| formula | symmetry | theory | remark | magnetic moment [μB/atom] |
|---|---|---|---|---|
| SrHf(AsO4)2 | #12 | r2SCAN | - | 0.0 |
| GdCuS2 | P21/c | r2SCAN | the magnetic order is undecided | 0.0 |
| IrNb9Se20 | #2 | r²SCAN+rVV10 | - | 0.0 |
| NiTeO3 | #62 | r²SCAN+U+rVV10 | - | 0.0 |
| CdAlAsSe | #160 | HSE06+D3 | - | 0.0 |
| NaTbSi2O6 | #2 | r²SCAN+rVV10 | 4f moments left out | 0.0 |
| Ba4Sr3Zn | #123 | r²SCAN+rVV10 | - | 0.0 |
| LaAg4Zn2 | I4/mmm | r2SCAN | - | 0.0 |
| LiGeSbSe3 | #1 | r²SCAN+rVV10 | - | 0.0 |
| TbNiAl | #189 | r2SCAN | 4f moments left out | 0.0 |
| Ag16AuSn7Te8S16 | Cm | r²SCAN+rVV10 | - | 0.0 |
| sodalite-type Cd4Al6O12Te | - | r²SCAN+rVV10 | - | 0.0 |
| Ca4Fe9O17 | C2 | HSE06 | the magnetic order is undecided | 0.5 |
| TaRuP | #62 | r2SCAN | - | 0.0 |
| NiOs2Al3 | #65 | r2SCAN | - | 0.0 |
| PbBiO(AsO4) | #2 | r2SCAN | - | 0.0 |
| Hf3Al | P63/mmc | r2SCAN | - | 0.0 |
| Ru3Ir | #225 | r2SCAN | - | 1.3 |
| Ba4MnRe2O12 | #166 | r2SCAN | - | 0.0 |
| stannite Cu2HgSnS4 | - | r2SCAN | - | 0.0 |
| YAl31Sb16P16 | #5 | HSEsol | - | 0.0 |
| Ti4CdC3 | #194 | r2SCAN | - | 0.0 |
| Ca2ZnAsN | #11 | r²SCAN+rVV10 | - | 0.0 |
| SrPb3S4 | #166 | optB86b-vdW | - | 0.0 |
| YSc3O6 | #206 | HSE06 | - | 0.0 |
| HfZr3Mo8O32 | #5 | r²SCANh | - | 0.0 |
| Ti(CO3)2 | Pa-3 | r²SCAN+rVV10 | - | 0.0 |
| HfTaGe | Pnma | r2SCAN | - | 0.0 |
| NbO | Pm-3m | r2SCAN | - | 0.0 |
| La7InAl7AsO24 | #1 | r²SCANh | - | 0.0 |
| Sn2Te3 | #166 | r2SCAN | - | 0.0 |
| Cu2ZnGeSeS3 | #8 | r²SCAN+rVV10 | - | 0.0 |